Q: What does ωB97M-V//r2SCAN+rVV10 give for pentakis(dimethylamido)tantalum adsorbed on a full inhibitor layer of (dimethylamino)trimethylsilane (bound by SiMe3(NMe2) + H* → SiC3H9* + C2H7N; 2.8 per nm²) on amorphous SiO2 surface with an OH density of 4.1 nm⁻² (surface cell area 1.45 nm²) (remark: not checked against measurements; one patch of a glass that a learned potential made; the slab has a lower form)?
A: The molecular adsorption energy (negative if bound) is -0.76 eV.

Q: What does r2SCAN+rVV10 give for RuO4 adsorbed on a full inhibitor layer of 1,2,4-triazole (bound by triazole → C2H3N3*; 3.8 per nm²), less one molecule per cell, on bare Ru(0001) (1.57 nm² cell) (remark: not checked against measurements)?
A: The molecular adsorption energy (negative if bound) is -4.02 eV.

Q: What does r2SCAN+rVV10 give for SiH3(NSi2H6) adsorbed on W (110), bare (surface cell area 1.13 nm²)?
A: The molecular adsorption energy (negative if bound) is -6.92 eV.

Task: estimate the r2SCAN+rVV10 result for H2O adsorbed on a full inhibitor layer of aniline (bound by aniline → C6H6N* + ½ H2; 4.5 per nm²) on clean TiN(100) (surface cell area 1.78 nm²) (remark: this method missed its lab check on layers' densities and losses).
Answer: molecular adsorption energy (negative if bound) -1.31 eV

Q: What does HSE06-D3(BJ)//r2SCAN+rVV10 give for Mo(CO)6 adsorbed on a full inhibitor layer of CF3COOH (bound by CF3COOH + NH2* → C2O2F3* + NH3; 3.4 per nm²) on amorphous Si3N4 with 4.3 NH2 and 4.3 NH per nm² (1.16 nm² cell) (remark: not checked against measurements; one patch of a glass that a learned potential made; the slab has a lower form)?
A: The molecular adsorption energy (negative if bound) is -0.48 eV.

Task: estimate the rev-vdW-DF2//r2SCAN+rVV10 result for bis(ethylcyclopentadienyl)ruthenium adsorbed on a full inhibitor layer of (dimethylamino)trimethylsilane (bound by SiMe3(NMe2) + H* → SiC3H9* + C2H7N; 2.7 per nm²) on amorphous Al2O3 surface with an OH density of 7.2 nm⁻² (surface cell area 1.11 nm²) (remark: not checked against measurements; one patch of a glass that a learned potential made; the slab has a lower form).
Answer: molecular adsorption energy (negative if bound) -0.71 eV

Task: estimate the r2SCAN+rVV10 result for RuO4 adsorbed on a full inhibitor layer of hexafluoroacetylacetone (enol) (bound by Hhfac → C5HO2F6* + ½ H2; 2.7 per nm²), less one molecule per cell, on Cu (111), bare (surface cell area 1.48 nm²) (remark: not checked against measurements).
Answer: molecular adsorption energy (negative if bound) -3.76 eV

Task: estimate the HSE06-D3(BJ)//r2SCAN+rVV10 result for methoxo(methyl)bis(methylcyclopentadienyl)hafnium adsorbed on a full inhibitor layer of acetic acid (bound by AcOH + OH* → C2H3O2* + H2O; 6.7 per nm²) on amorphous HfO2 surface with an OH density of 6.7 nm⁻² (surface cell area 1.19 nm²) (remark: not checked against measurements; one patch of a glass that a learned potential made).
Answer: molecular adsorption energy (negative if bound) -0.93 eV